DFT results

| Crystal | System | Functional | Remark | Standard Gibbs energy change at 25 °C [kJ mol⁻¹] |
|---|---|---|---|---|
| the aqueous conversion of [WO2(C6H5O7)(OH)]²⁻ (distorted octahedral, singlet, ligand bound by 1 alcohol O and 2 carboxyl O, protonated at carboxyl O) to [WO2(C6H5O7)(OH)(H2O)]²⁻ (octahedral, singlet, ligand bound by 1 alcohol O and 1 carboxyl O, protonated at carboxyl O) | balanced by liquid water; ligand, in any protonation state: citrate | PBE0-D3(BJ)/SMD//B3LYP-D4 with no outer waters | not checked against measurements | 29.1 |